Simulation summary

Calculations on Ba2Ca2SiGeS8 [Pm] with r²SCAN yield a mean distance from Ge to its 4 nearest neighbours of 2.201 Å and a mean distance from Si to its 4 nearest neighbours of 2.123 Å. Calculations on WSiGe [#153] with PET-OMat-S (machine-learned potential) yield a lowest optical phonon at the zone centre (negative if imaginary) of 117.1 cm⁻¹. Calculations on Zr3MoIr2 [#65] with HSE06 yield a lowest optical phonon at the zone centre (negative if imaginary) of 102.9 cm⁻¹. With SOGGA, we obtain for Al3BNP3 [#8] a volume of 15.4 Å³ per atom.